DFT results

r2SCAN+rVV10 run on Y4BCl5 (space group C2/m) finished: EFG V_zz (B) = -0.11 ×10²¹ V/m², EFG asymmetry parameter η at the B site = 0.57, magnitude of the B quadrupole coupling constant = 0.108 MHz, B NQR frequency ν_NQR (highest line) = 0.057 MHz
r2SCAN+rVV10 run on C16H14F3N5O (space group P2_1, monoclinic) finished: avg. Bader vol. (C) = 8.7 Å³, avg. Bader vol. (H) = 5.9 Å³, avg. Bader vol. (O) = 15.2 Å³, avg. Bader vol. (N) = 14.6 Å³, avg. Bader vol. (F) = 15.8 Å³
r2SCAN meta-GGA run on Ga2ScSrZn2 (space group P-3m1, trigonal) finished: incompressibility = 62 GPa
HSE06 hybrid DFT run on BiCu3Pd4 (space group P4/mmm, tetragonal) finished: calculated fundamental gap including spin–orbit effects = 0.00 eV
r2SCAN meta-GGA run on Ru2AlP (space group P4/mmm) finished: average partial charge on ruthenium by Bader partitioning = -0.97 e, average partial charge on aluminum by Bader partitioning = 2.05 e, average partial charge on phosphorus by Bader partitioning = -0.11 e
r2SCAN meta-GGA run on Ba2MgPt4Ga3 (space group P-4m2) finished: 5p-projected electron count per Ba site in the occupied bands = 5.9, Ba 5p-band center vs. E_F (occupied states) = -13.40 eV, 5d-projected electron count per Pt site in the occupied bands = 9.2, Pt 5d-band center vs. E_F (occupied states) = -3.29 eV, 4s-projected electron count per Ga site in the occupied bands = 1.4, Ga 4s-band center vs. E_F (occupied states) = -6.54 eV
r2SCAN+rVV10 run on Al2Ba2Sb3 (space group C2/m, monoclinic) finished: Al–Sb nearest-neighbor distance = 2.63 angstrom, Ba–Sb nearest-neighbor distance = 3.41 angstrom
r2SCAN meta-GGA run on Cr9Ti4 (space group R-3m, rhombohedral) finished: Ti-3d N(E_F) per eV per Ti atom = 0.47, Cr-3d N(E_F) per eV per Cr atom = 0.56
r2SCAN+U run on Be3Mn4O12Si3Te (space group P-43n, cubic) finished: incompressibility = 120 GPa
r2SCAN meta-GGA run on Ca2Ga3Ir4Mn (space group P-4m2, tetragonal) finished: modulus of the Mn atomic spin moment with SO coupling = 3.62 Bohr magnetons
r2SCAN meta-GGA run on AlCaPt2Sn (space group P4/nmm, tetragonal) finished: reflectivity for light of wavelength 450 nm = 42 %, reflectivity for light of wavelength 550 nm = 62 %, reflectivity for light of wavelength 633 nm = 70 %, reflectivity for light of wavelength 650 nm = 71 %
r2SCAN meta-GGA run on C2Ti4Zn (space group Cmcm, orthorhombic) finished: incompressibility = 174 GPa